At the MACE-MPA-0 (machine-learned potential) level, TiAg3 (space group P63/mmc) (+2% biaxial strain in the (0001) plane) shows a strain energy per atom of 6.316 meV/atom and a half-trace of the in-plane stress tensor (compression negative) of 2.728 GPa.
According to rev-vdW-DF2, SiGe3 (space group R3m) (+3% biaxial strain in the (0001) plane, other dimensions held) has a strain energy per atom of 19.93 meV/atom and a half-trace of the in-plane stress tensor (compression negative) of 4.242 GPa.
At the PET-OMAD-S (machine-learned potential) level, Ba3O8V2 (space group R-3m) (under uniaxial strain of -1.5% in the [1-100] direction) shows a strain energy per atom of 0.816 meV/atom and a uniaxial stress σ (positive in tension) of -1.116 GPa.
According to DFT (PBEsol), Br6IrLiRb2 (space group P-3m1) (-2.4% equibiaxial strain in (11-20)) has a strain energy per atom of 2.837 meV/atom and a half-trace of the in-plane stress tensor (compression negative) of -0.669 GPa.
According to DFT (PBEsol), AgCuHgS4Sn (space group I-4) (+1.5% biaxial strain in (100), no Poisson relaxation) has a strain energy per atom of 4.294 meV/atom and a half-trace of the in-plane stress tensor (compression negative) of 1.990 GPa.
According to SCAN+rVV10, CdSeTeZn (space group R3m) (+1.6% equibiaxial strain in (10-10)) has a strain energy per atom of 3.825 meV/atom and a half-trace of the in-plane stress tensor (compression negative) of 1.400 GPa.
At the DFT (PBEsol) level, GeO8Si2Ti (space group Immm) (-0.8% equibiaxial strain in (001)) shows a strain energy per atom of 2.788 meV/atom and a half-trace of the in-plane stress tensor (compression negative) of -6.402 GPa.
At the PET-OMat-S (machine-learned potential) level, Rb2HfBr4I2 (space group C2/m) (-2.4% uniaxial strain along [010]) shows a strain energy per atom of 0.858 meV/atom and a uniaxial stress σ (positive in tension) of -0.295 GPa.
At the DFT (r2SCAN) level, cooperite (PtS) (-1.5% equibiaxial strain in (100)) shows a strain energy per atom of 8.705 meV/atom and a half-trace of the in-plane stress tensor (compression negative) of -5.027 GPa.
At the r2SCAN+rVV10 level, Hg3S5Se3Zn5 (space group P3m1) (+2.4% equibiaxial strain in (0001)) shows a strain energy per atom of 8.588 meV/atom and a half-trace of the in-plane stress tensor (compression negative) of 2.465 GPa.
At the MACE-MPA-0 (machine-learned potential) level, GaSbSn (space group P-3m1) (under uniaxial strain of -1.5% in the [1-100] direction) shows a strain energy per atom of 0.973 meV/atom and a uniaxial stress σ (positive in tension) of -0.643 GPa.
At the DFT-LDA level, SnGe4Se4Te (space group R3m) (-1.5% biaxial strain in the (0001) plane) (remark: doubtful: it relaxed to a cell whose proportions differ from the given one's by over 8%) shows a strain energy per atom of 3.466 meV/atom and a half-trace of the in-plane stress tensor (compression negative) of -1.611 GPa.
According to GAM, chalcopyrite As2CdGe (space group I-42d) (under uniaxial strain of +3% in the [110] direction) has a strain energy per atom of 4.462 meV/atom and a uniaxial stress σ (positive in tension) of 1.763 GPa.
At the DFT (PBEsol) level, B2GaInN4 (space group I-42m) (+1.6% strain along the [001] axis, no transverse cell relaxation) shows a strain energy per atom of 2.937 meV/atom and a uniaxial stress σ (positive in tension) of 7.046 GPa.
At the r2SCAN+D3(BJ)-ATM level, Al2BaO4 (space group P6_322) (under +1.8% shear between [1-100] and [0001]) shows a strain energy per atom of 0.483 meV/atom and a τ of 0.591 GPa.
At the optB86b-vdW level, SnGeO4 (space group I-4m2) (-2.4% biaxial strain in the (001) plane) shows a strain energy per atom of 11.40 meV/atom and a half-trace of the in-plane stress tensor (compression negative) of -6.019 GPa.
At the PET-OMAD-S (machine-learned potential) level, BiO3Sc (space group Cc) (+3% biaxial strain in (001), no Poisson relaxation) shows a strain energy per atom of 13.10 meV/atom and a half-trace of the in-plane stress tensor (compression negative) of 4.858 GPa.
According to MACE-MPA-0 (machine-learned potential), hexagonal GeMn3 (space group P6_3/mmc) (under uniaxial strain of -1.5% in the [0001] direction) has a strain energy per atom of 1.914 meV/atom and a uniaxial stress σ (positive in tension) of -3.492 GPa.
According to DFT (PBEsol), ilmenite-type CaO3Sn (+1% equibiaxial strain in (0001)) has a strain energy per atom of 2.412 meV/atom and a half-trace of the in-plane stress tensor (compression negative) of 2.881 GPa.
According to OFR2, Cd2HgMgSe4 (space group I-42m) (-2.4% equibiaxial strain in (001)) has a strain energy per atom of 4.719 meV/atom and a half-trace of the in-plane stress tensor (compression negative) of -1.045 GPa.
At the rVV10 level, HfS3Se5Sn3 (space group P3m1) (under uniaxial strain of +1.5% in the [11-20] direction) shows a strain energy per atom of 1.609 meV/atom and a uniaxial stress σ (positive in tension) of 1.329 GPa.
According to DFT (r2SCAN), MgSe3TeZn3 (space group Amm2) (+3% equibiaxial strain in (001)) has a strain energy per atom of 8.855 meV/atom and a half-trace of the in-plane stress tensor (compression negative) of 1.832 GPa.
According to AM05, wurtzite ZnO (space group P63mc) (-2.25% biaxial strain in the (10-10) plane) has a strain energy per atom of 7.249 meV/atom and a half-trace of the in-plane stress tensor (compression negative) of -4.104 GPa.
According to GFN1-xTB (tight binding), Si2Sn (space group I-4m2) (+1% equibiaxial strain in (001)) has a strain energy per atom of 1.426 meV/atom and a half-trace of the in-plane stress tensor (compression negative) of 0.902 GPa.